According to r²SCAN+rVV10, Co(CO)3(NO) adsorbed on a full inhibitor layer of (dimethylamino)trimethylsilane (bound by SiMe3(NMe2) + H* → SiC3H9* + C2H7N; 2.8 per nm²), less one molecule per cell, on amorphous SiO2 surface with an OH density of 4.1 nm⁻² (surface cell area 1.45 nm²) (remark: one patch of a glass that a learned potential made; the slab has a lower form) has a shortest adsorbate–surface O–H distance (O of the adsorbate, H of the surface) of 2.28 Å, a height of the precursor's Co relative to the undisturbed layer's topmost non-H atom of -0.1 Å and an adsorbate net charge from Bader analysis of -0.01 e.